Mg₇YZn₅ in Cm, monoclinic, neutral Zn-on-Mg antisite (next to 7 Mg, 1 Y and 6 Zn), 26-atom cell; r2SCAN meta-GGA; density of states within about 0.4 eV of the Fermi level 0.302 states/eV per atom
Ge₂PtRh in Pmn2₁, orthorhombic; r2SCAN meta-GGA; formation energy -0.57 eV/atom
AuCo₂CuNiPt₃ in P1̄, triclinic; EAM (force field); transverse speed of sound in a polycrystal 1.802 km/s; elastic Debye temperature 257.2 K
hexagonal diamond Si in P63/mmc, Cd substituting for Si, 1 in 48; r2SCAN+rVV10; substitution energy 2.41 eV
CuMg₃PtY₃Zn in P3, trigonal, neutral Pt-on-Mg antisite, 27-atom cell, from the pure elements; SevenNet-0 (machine-learned potential); formation energy -1.69 eV
Ti2GaC in R-3m, (11-20) surface, 7.6 Å film; MS1; density of states within about 0.2 eV of the Fermi level 0.650 states/eV per atom
wurtzite AlN in P63mc, Ir substituting for Al, 1 in 24; r2SCAN+D3(BJ)-ATM (remark: doubtful: the cell isn't fully relaxed); net spin moment of the cell 2 μB; largest spin moment on one atom 0.918 μB
C₅NbSi₄ in I4̄m2, tetragonal, neutral C-on-Si antisite (site 2 of 2), 50-atom cell, from the pure elements; PET-OMat-S (machine-learned potential); formation energy 3.30 eV
I₅InPb₂ in Fmmm, orthorhombic, neutral I interstitial, 32-atom cell, from the pure elements; r2SCAN meta-GGA; formation energy 1.56 eV
Cd8S7Se in P3m1, neutral Se-on-S antisite (site 1 of 7), 48-atom cell; HSE12; calculated widest gap near the Fermi level 2.119 eV; calculated gap between filled and empty levels 2.119 eV
SnV₇ in I4/mmm, tetragonal, (100) facet, 10.6 Å film; HSE12s; calculated band gap 0.00 eV
Pb₇Se₄Te₃ in Cm, monoclinic, Cl at the Se position (site 2 of 4), 1 in 12; DFT (PBEsol); calculated widest gap near the Fermi level 0.366 eV; calculated gap between filled and empty levels 0.000 eV